Calculated properties

Compound, System, Theory, Remark, Result
reaction Ru(chd)(CO)* → Ru(CO)* + chd* on Ru(0001), "chd: 1,3-cyclohexadiene", optB88-vdW//rev-vdW-DF2, "the same calculation in rev-vdW-DF2 missed its lab check; close to its periodic image, so may depend on the cell's size; DFT didn't follow the whole path", "E_TS − E_IS, with the adsorbed reactant as initial state 0.76 eV"
the reaction Ni(tmeda)Cl2* → NiCl2* + tmeda* on Si-terminated NiSi2(111), tmeda: tetramethylethylenediamine, r²SCAN+rVV10//rev-vdW-DF2, "the same calculation in rev-vdW-DF2 missed its lab check; may be bound too weakly, as this method favours another spin; the path may rise further; a lower path, on which other bonds change too, may exist; it probably has a faster way to split; only an estimate, as no saddle converged", "E_TS − E_IS, with the adsorbed reactant as initial state 0.93 eV; transition-state energy relative to the gas-phase reactant -0.43 eV"
splitting of Mo(C2H4)F5* into co-products MoF5* and C2H4* on the (110) face of molybdenum, -, RPBE//rev-vdW-DF2, the top lies below the separated reactants or products, "E_TS − E_IS, with the adsorbed reactant as initial state -0.01 eV"
the reaction N2H4* → 2 NH2* on N-terminated ε-TaN(10-11), -, rev-vdW-DF2, this method missed its lab check, "E_TS − E_IS, with the adsorbed reactant as initial state 0.27 eV; transition-state energy relative to the gas-phase reactant -1.76 eV"
the reaction SiFI* → SiF* + I* on Si-terminated CoSi2(111), -, optB88-vdW//rev-vdW-DF2, the same calculation in rev-vdW-DF2 missed its lab check, "E_TS − E_IS, with the adsorbed reactant as initial state 0.42 eV"
BBB* → B2* + B* on the Al-terminated θ-CuAl2(001) surface, -, r²SCAN+rVV10//rev-vdW-DF2, the same calculation in rev-vdW-DF2 missed its lab check; the saddle has no imaginary mode on a rigid slab, "E_TS − E_IS, with the adsorbed reactant as initial state 0.83 eV"
the reaction (Cp)* → CHCHCHCHCH* on Si-terminated NbSi2(10-12), -, RPBE//rev-vdW-DF2, -, "E_TS − E_IS, with the adsorbed reactant as initial state 1.54 eV"
reaction Co(iPr-dad)2* → Co(CH3CH(CH3)NCHCNCH(CH3)CH3)(iPr-dad)* + H* on Co/Si-terminated CoSi(100), "iPr-dad: 1,4-diisopropyl-1,4-diazabutadiene", optB88-vdW//rev-vdW-DF2, "the same calculation in rev-vdW-DF2 missed its lab check; an adsorbed state has a lower form, perhaps behind a barrier", "E_TS − E_IS, with the adsorbed reactant as initial state 0.85 eV"
decomposition of adsorbed Al(CH3CH(CH2)CH3)3F to adsorbed Al(CH3CH(CH2)CH3)2F and adsorbed CH3CH(CH2)CH3 on RhAl(110) terminated by both Al and Rh, -, RPBE//rev-vdW-DF2, -, "E_TS − E_IS, with the adsorbed reactant as initial state 0.62 eV"
"H-transfer step from adsorbed CH2OH to the Ni(111) surface, CH2OH* → CHOH* + H*", -, RPBE//rev-vdW-DF2, -, "E_TS − E_IS, with the adsorbed reactant as initial state 0.37 eV"
SiHF2* → SiHF* + F* on the Mo/Si-terminated (110) surface of tetragonal MoSi2, -, optB88-vdW//rev-vdW-DF2, the same calculation in rev-vdW-DF2 missed its lab check, "E_TS − E_IS, with the adsorbed reactant as initial state 0.62 eV"
the reaction AlI* → Al* + I* on Al/Sc-terminated Al3Sc(111), -, r²SCAN+rVV10//rev-vdW-DF2, the same calculation in rev-vdW-DF2 missed its lab check, "E_TS − E_IS, with the adsorbed reactant as initial state 0.21 eV; transition-state energy relative to the gas-phase reactant -2.43 eV"
"cleavage of hydrogen from surface-bound AlH3, with AlH2 and H both staying adsorbed, on Al3Ti(110) terminated by aluminum", -, RPBE//rev-vdW-DF2, -, "E_TS − E_IS, with the adsorbed reactant as initial state 0.37 eV; transition-state energy relative to the gas-phase reactant -1.20 eV"
reaction Ti(N(CH3)2)2(C2H4)Cl* → Ti(N(CH3)2)2Cl* + C2H4* on Al-terminated γ-TiAl(110), -, RPBE//rev-vdW-DF2, may include the slab's own magnetism; the program warned about an electronic state, "E_TS − E_IS, with the adsorbed reactant as initial state 0.42 eV"
reaction AlH3(N(CH3)3)* → AlH2(N(CH3)3)* + H* on Al-terminated RuAl(100) precovered with 2.5 acac per nm², "1.61 nm² cell, acac: acetylacetonate", r²SCAN+rVV10//rev-vdW-DF2, the same calculation in rev-vdW-DF2 missed its lab check on clean surfaces' barriers, "E_TS − E_IS, with the adsorbed reactant as initial state 0.98 eV; transition-state energy relative to the gas-phase reactant -1.17 eV"
*AlH3Cl → *AlH3 + *Cl on the Al/Ir-terminated IrAl(110) facet, -, rev-vdW-DF2, this method missed its lab check; a bond is so stretched that an adsorbate may be little more than its pieces, "E_TS − E_IS, with the adsorbed reactant as initial state 0.72 eV"
"H-transfer step from adsorbed CHCHCHCHC to the Co(0001) surface, CHCHCHCHC* → CHCHCCHC* + H*", -, RPBE//rev-vdW-DF2, -, "E_TS − E_IS, with the adsorbed reactant as initial state 0.74 eV"
the reaction Rh(CO)* → Rh* + CO* on Rh(111) precovered with 7.9 O per nm², 1.01 nm² cell, rev-vdW-DF2, "this method missed its lab check on clean surfaces' barriers; the layer rearranges into a higher form than its reference, and a lower one may exist; the search may have missed a lower arrangement of the layer", "E_TS − E_IS, with the adsorbed reactant as initial state 0.73 eV; E_a,rev (from separately adsorbed products) 0.80 eV; coverage-induced shift of the transition-state energy from its clean-surface value, both relative to the gas phase 1.44 eV"
"O-transfer step from adsorbed CH2CHCH(CH2)O to the Ir(111) surface, CH2CHCH(CH2)O* → CH2CHCHCH2* + O*", -, rev-vdW-DF2, this method missed its lab check, "E_TS − E_IS, with the adsorbed reactant as initial state 1.01 eV"
"Cl-transfer step from adsorbed SiH2Cl to the W(110) surface, SiH2Cl* → SiH2* + Cl*", -, optB88-vdW//rev-vdW-DF2, the same calculation in rev-vdW-DF2 missed its lab check, "E_TS − E_IS, with the adsorbed reactant as initial state 0.27 eV"
"CH3CH(CH2)NCHCNC* -> CH3C(CH2)NCHCNC* + H* on δ-Ni2Si(100) with Ni termination, in the b < a < c setting", -, RPBE//rev-vdW-DF2, -, "E_TS − E_IS, with the adsorbed reactant as initial state 0.80 eV"
reaction CH3CC* → CH2CC* + H* on Ru/Si-terminated CsCl-type RuSi(110), -, r²SCAN+rVV10//rev-vdW-DF2, the same calculation in rev-vdW-DF2 missed its lab check, "E_TS − E_IS, with the adsorbed reactant as initial state 1.37 eV"
dissociation of adsorbed MoOCl2 into adsorbed MoOCl and Cl on Mo/N-terminated β-Mo2N(001), -, RPBE//rev-vdW-DF2, -, "E_TS − E_IS, with the adsorbed reactant as initial state 0.01 eV"
dissociation of adsorbed SiH2CH3 into adsorbed CH3 and SiH2 on the Si-terminated C54 TiSi2(111) surface, -, optB88-vdW//rev-vdW-DF2, the same calculation in rev-vdW-DF2 missed its lab check, "E_TS − E_IS, with the adsorbed reactant as initial state 0.88 eV"
"surface reaction CCCCC_ads → CCC_ads + C2_ads on Mo3Si(110), Si termination", -, r²SCAN+rVV10//rev-vdW-DF2, "the same calculation in rev-vdW-DF2 missed its lab check; the barrier may be far too high, as the path may not begin at the reactant's lowest pose", "E_TS − E_IS, with the adsorbed reactant as initial state 1.60 eV"
reaction Ti(CH3CH(CH3)O)2(NH)* → Ti(CH3CH(CH3)O)2N* + H* on N/Ti-terminated TiN(100), -, RPBE//rev-vdW-DF2, -, "E_TS − E_IS, with the adsorbed reactant as initial state 1.38 eV"
dissociation of adsorbed CH2CCHC to adsorbed CH2CCC and H on Sc/Si-terminated ScSi(010) (unit cell with c < a < b), -, RPBE//rev-vdW-DF2, -, "E_TS − E_IS, with the adsorbed reactant as initial state 1.27 eV"
the reaction Al(CH3O)(CH3)* → Al(CH3)* + CH3O* on Al-terminated Al3Ta(110), -, r²SCAN+rVV10//rev-vdW-DF2, the same calculation in rev-vdW-DF2 missed its lab check, "E_TS − E_IS, with the adsorbed reactant as initial state 0.84 eV"
"CCN(a) → CN(a) + C(a) on IrSi(011) (Si termination, b < a < c)", -, optB88-vdW//rev-vdW-DF2, the same calculation in rev-vdW-DF2 missed its lab check, "E_TS − E_IS, with the adsorbed reactant as initial state 1.61 eV"
*CH2OH → *HCHO + *H on the Hf/N-terminated HfN(100) facet, -, rev-vdW-DF2, this method missed its lab check; the program warned about an electronic state, "E_TS − E_IS, with the adsorbed reactant as initial state 0.62 eV"
Ni–ring bond cleavage in Ni(cyclo[CCHCHCHCH])(NO)* yielding Ni(NO)* and cyclo[CCHCHCHCH]* on an Al/Ni-terminated NiAl(110) slab, -, rev-vdW-DF2, "this method missed its lab check; the barrier may be too low, as DFT didn't follow the whole path; DFT didn't follow the whole path", "E_TS − E_IS, with the adsorbed reactant as initial state 1.56 eV"
reaction AlH2(iPr-amd)* → AlH2* + iPr-amd* on Cu(111), "iPr-amd: N,N'-diisopropylacetamidinate", optB88-vdW//rev-vdW-DF2, "the same calculation in rev-vdW-DF2 missed its lab check; only an estimate, as no saddle converged", "E_TS − E_IS, with the adsorbed reactant as initial state 1.93 eV; transition-state energy relative to the gas-phase reactant 0.14 eV"